Formula	Case	Method	Remark	Result
gas-phase protolysis Ti(CH3)2Cp2 + HI → Ti(CH3)2CpI + CpH	-	ωB97X-D3(BJ)	-	length of the new titanium–iodine bond in the first reaction product 2.58 angstrom; BO_Mayer(Ti–I) of the new bond in product 1 1.10; Ti Hirshfeld charge (first product) 0.36 e; length of the newly formed H–C bond in the second product 1.11 angstrom; Mayer bond order of the new H-C bond in the second product 0.92
a-InZnO (In:Zn = 1:2)	In atom (bonded to 5 O; to 6 O without the defect; 2.32 Å from the defect) at an O vacancy (charge +2; the missing O was bonded to 1 In and 3 Zn; nearest metals Zn at 1.9 Å, Zn at 2.3 Å, In at 2.3 Å, Zn at 2.6 Å and Zn at 2.9 Å)	r2SCAN	such values missed their lab check, which had only other elements; a learned potential made the glass	QCC C_Q for In-115 -149 MHz; η (EFG) 0.40
aluminum nitride	O_N–H_i complex, net magnetization 1 μB (q = +1), 0 μB (q = 0)	HSE06	one charge is never the lowest (negative U); such values missed their lab check	photoluminescence linewidth at 0 K for recombination of a conduction-band electron with the defect in charge state +1 0.82 eV
capacitor at V = 0 (film: wurtzite Al0.67Sc0.33N (0001), both electrodes: TiN (111) with Ti termination)	8 cation planes thick, ordered alloy with zigzag chains of the rarer cation, rock-salt TiN strained to fit the film, single domain, with Y in place of all the outermost cations at its top interface, polarized toward the top interface, planes counted from the interface that the polarization points away from	r2SCAN+rVV10	not checked against measurements; the electrode is strained by up to 5.6%; an interface reacted	out-of-plane component of the cation–anion relative polar displacement for cation layer 1 0.62 angstrom; out-of-plane component of the cation–anion relative polar displacement for cation layer 2 0.51 angstrom; out-of-plane component of the cation–anion relative polar displacement for cation layer 3 0.51 angstrom; out-of-plane component of the cation–anion relative polar displacement for cation layer 4 0.52 angstrom; out-of-plane component of the cation–anion relative polar displacement for cation layer 5 0.52 angstrom; out-of-plane component of the cation–anion relative polar displacement for cation layer 6 0.52 angstrom